Calculated properties

## aqueous-phase Si-C bond scission by acidic hydrolysis (H$_{3}$O⁺) in the Si(OH)$_{3}$-CH$_{2}$SiH$_{3}$ cluster model of SiC or SiCO, dissociative mechanism, 2 additional explicit waters, etchant concentration 1 mol/L
ωB97M-V/C-PCM//B3LYP-D4 results
remark: this method missed its lab check; probably too high, as the hydronium must stay beside the bond
Gibbs energy barrier at 25 °C (largest rise from the reactants or any minimum reached first): 145.1 kJ/mol
log10 of the Eyring rate per bond in s⁻¹ (25 °C, 1 mol/L of etchant): -12.6

## amorphous SiO$_{2}$ film surface with an areal OH density of 4.1/nm², reaction C2H6ClOSi* + H* → C2H7ClOSi at a full inhibitor layer of dichlorodimethylsilane (bound by SiMe2Cl2 + H* → SiC2H6Cl* + HCl; 2.8 per nm²), lateral cell area: 1.45 nm²
transition-state theory on optB88-vdW//r²SCAN+rVV10 results
remark: r2SCAN+rVV10 missed its lab check on layers' densities and losses; one patch of a glass that a learned potential made; the slab has a lower form
Arrhenius activation energy of the forward reaction (250 °C): 1.75 eV
log10 of the rate constant of the forward reaction in s⁻¹ (250 °C): -4.3
log10 of the reverse rate constant in s⁻¹ (250 °C): 11.5
Arrhenius activation energy of desorption of the gaseous product (250 °C): 0.66 eV
log10 of the rate constant of desorption of the gaseous product in s⁻¹ (250 °C): 11.1

## HfO$_{2}$, lattice Hf atom given an initial recoil energy, monoclinic baddeleyite structure, axes a < b < c, β = 99°, bonded to 7 O, 192-atom cell at 0 K, kicked about 3° off [100], 33° from pointing at a bonded neighbour, on a line that passes 1.1 Å from the O atom 1.7 Å ahead
r²SCAN molecular dynamics results
farthest excursion of the struck atom (after a recoil of 11.9 eV): 1.60 Å
farthest excursion of the struck atom (after a recoil of 17.2 eV): 2.42 Å
farthest excursion of the struck atom (after a recoil of 20.6 eV): 2.60 Å
farthest excursion of the struck atom (after a recoil of 24.8 eV): 2.80 Å
farthest excursion of the struck atom (after a recoil of 29.7 eV): 3.01 Å
farthest excursion of the struck atom (after a recoil of 35.7 eV): 3.22 Å

## Si–Si bond cleavage in the SiGe cluster model SiH$_{2}$(OH)-Si(GeH$_{3}$)$_{3}$ by HF$_{2}$⁻ in aqueous solution, plus 3 explicit H2O, etchant conc. 1 M, proceeding associatively
LC-ωPBE-D3(BJ)/SMD//B3LYP-D4 results
remark: this method missed its lab check
Gibbs energy barrier at 25 °C (largest rise from the reactants or any minimum reached first): 65.6 kJ/mol
log10 of the Eyring rate per bond in s⁻¹ (25 °C, 1 mol/L of etchant): 1.3

## the gas-phase reaction CoCp(C2H4)(CO) → CoCp(CO) + C2H4
a collision-limit estimate on r²SCAN-D4//PBE0-D3(BJ) results
remark: not checked against measurements
log10 of an upper bound on the high-pressure rate constant in s⁻¹ (200 °C): 4.3
log10 of an upper bound on the high-pressure rate constant in s⁻¹ (300 °C): 6.9
log10 of an upper bound on the high-pressure rate constant in s⁻¹ (400 °C): 8.7

## an isolated pair of neutral Rb and La atoms, lowest electronic state found, relative to the separate atoms
scalar-relativistic LDA results
remark: not checked against measurements
interaction energy (2.4 Å apart): 1.086 eV
interaction energy (2.6 Å apart): 0.158 eV
interaction energy (2.8 Å apart): -0.284 eV
interaction energy (3 Å apart): -0.516 eV
interaction energy (3.25 Å apart): -0.665 eV

## unsupported ($\bar{1}$11) nanosheet comprising 5 cationic layers of m-Hf$_{0.5}$Zr$_{0.5}$O$_{2}$ (P21/c), ordering: alternating Hf/Zr planes, biaxial strain: +1.5%, adsorbates: none
one-shot HSE06 on r²SCAN+rVV10 orbitals and geometries results
remark: not checked against measurements
surface energy (mean of both faces, relative to the equally strained crystal): 1.15 J/m2
energy relative to the bulk monoclinic (P21/c) phase without strain: 342.2 meV per cation
energy of the equally strained crystal that it was cut from relative to the bulk monoclinic (P21/c) phase without strain: 17.0 meV per cation

## amorphous indium gallium zinc oxide with an atomic ratio of In:Ga:Zn = 1:2:1, Ga atom (bonded to 5 O; 3.27 Å from the defect) at an O vacancy (charge +2; the missing O was bonded to 2 Ga and 1 Zn; nearest metals Zn at 2.1 Å, Ga at 2.7 Å, Ga at 2.9 Å, Ga at 3.3 Å and Ga at 3.3 Å)
LAK on r²SCAN geometries results
remark: such values missed their lab check; a learned potential made the glass; includes a lasting rearrangement of the glass
quadrupole coupling C_Q of ⁷¹Ga: 11.0 MHz

## CH$_{4}$* → CH$_{3}$* + H* step on ruthenium/silicon-terminated CsCl-type RuSi(110)
RPBE//rev-vdW-DF2 results
remark: not checked against measurements
reaction energy (each species adsorbed separately): 0.87 eV

## amorphous In-Ga oxide (In:Ga = 1:2), O vacancy (charge +1; the missing O was bonded to 4 Ga; nearest metals Ga at 1.9 Å, Ga at 2.3 Å, Ga at 2.3 Å, Ga at 2.4 Å and Ga at 3.2 Å)
HSE results
remark: not checked against measurements; a learned potential made the glass
energy relative to the mean of the two neighbouring charge states (positive if this form is never stable): 1.24 eV

## Ce-doped polar orthorhombic Hf$_{0.5}$Zr$_{0.5}$O$_{2}$ (Pca2₁) with Ce on 6.25% of cation sites, in-plane lattice fixed to the polar phase's (111) plane at +1% biaxial strain, most stable orientation of this phase, one Hf$_{15}$Zr$_{15}$Ce$_{2}$O$_{64}$ special quasirandom structure
DFT-LDA results
remark: not checked against measurements
energy relative to the polar Pca21 film: 0.0 meV per formula unit

## clean Ir(111), Si atom (in C6H18N3Si; bonded to 3 N, and to Ir of the surface) of reacted SiH(NMe2)3 (split into C6H18N3Si (on Ir) and H (on Ir)), coverage = 0.98/nm2
r²SCAN+rVV10 results
remark: other products may be lower
shortest bond length Si-N: 1.73 Å
longest bond length Si-N: 1.84 Å
bond length Si-Ir (to the surface): 2.31 Å
height above the adsorbate-free surface's top heavy atom: 2.2 Å

## B(OH)⁺ formation from gas-phase BF(OH) (e⁻ + BF(OH) → B(OH)⁺ + F + 2e⁻)
r²SCAN-D4//ωB97X-D3(BJ) results
remark: not checked against measurements
thermochemical threshold energy at 0 K: 14.78 eV

## the reactant complex of the gas-phase ligand exchange AlCl3 + SiH2I2 → AlCl2I + SiH2ClI, singlet
ωB97X-D3(BJ) results
Si-Cl distance (bond that the reaction forms): 3.39 Å
Si-Cl Mayer bond order (bond that the reaction forms): 0.06

## amorphous Ta2O5 with 4.7 OH per nm², reaction C4H9S* → C4H8 + S* + H* at a full inhibitor layer of butanethiol (bound by BuSH + OH* → C4H9S* + H2O; 3.1 per nm²), 1.27 nm² cell
transition-state theory on rev-vdW-DF2//r²SCAN+rVV10 results
remark: r2SCAN+rVV10 missed its lab check on layers' densities and losses; one patch of a glass that a learned potential made; the slab has a lower form
log10 of the net rate per site in s⁻¹, ignoring competing reactions (150 °C): -6.9
log10 of the net rate per site in s⁻¹, ignoring competing reactions (250 °C): -3.1
log10 of the net rate per site in s⁻¹, ignoring competing reactions (350 °C): -0.4
log10 of the net rate per site in s⁻¹, ignoring competing reactions (450 °C): 1.4

## aqueous-phase peracetic acid oxidation of the Ge-Si bond in a Ge(SiH$_{3}$)(OH)$_{2}$-SiH$_{3}$ cluster representing SiGe, reactants plus 3 explicit H2O, etchant conc. 1 M, multistep oxidative route
ωB97M-V/SMD//B3LYP-D4 results
remark: this method missed its lab check
electronic energy of the reactant complex relative to the separated reactants: -45.4 kJ/mol
electronic energy of the first transition state relative to the separated reactants (Ge-O forms and 3 H transfers): 11.5 kJ/mol
electronic energy of the first intermediate relative to the separated reactants (adduct): -41.3 kJ/mol
electronic energy of the second transition state relative to the separated reactants (Si-O forms and Ge-O breaks): 8.9 kJ/mol
electronic energy of the second intermediate relative to the separated reactants (with the bond whole): -3.1 kJ/mol
electronic energy of the third transition state relative to the separated reactants (Ge-O forms, Ge-Si breaks, O-O breaks and 2 H transfers): 2.2 kJ/mol